PET-OMAD-S (machine-learned potential) gives Al3Ag (Pm-3m) a polycrystalline shear wave velocity of 2.629 km/s and an elastic-constant Debye temperature T_D of 346.2 K.
DFT (PBEsol) gives CaCu5 (P6/mmm) a cell volume per atom of 14 Å³/atom.
DFT-LDA gives HfNi2Ga (Fm-3m) a DOS within ~0.2 eV of E_F of 0.683 states/eV per atom and a Fermi-surface average of v_F of 3.653 10⁵ m/s.
DFT (PBE) gives TaRhAl2 (P4/mmm) an E_form of -0.5 eV atom⁻¹.
DFT (PBE) gives TiSiC2 (P3m1) a hole effective mass m_h* harmonically averaged over directions of 0.376 mₑ.
r2SCAN meta-GGA gives HfZrC (R3m) a cell volume per atom of 17 Å³/atom.
revPBE+D3(BJ) gives 3C-SiC (F-43m) (-2% uniaxial strain along [110]) (remark: doubtful) a hole effective mass m_h* harmonically averaged over directions of 0.514 mₑ. As measured, unstrained SiC (3C, F-43m) has a hole mass of 0.45 m_e.
DFT (PBEsol) gives Al2PAs (P-4m2) a lattice parameter a of 3.941 Å, a c-axis length of 5.570 Å, a crystal density of 3.069 g/cm³, a ⟨d_NN⟩ of 2.399 Å, a shortest bond length from P to its first coordination sphere of 2.385 Å and a longest P bond length in the first coordination shell of 2.385 Å.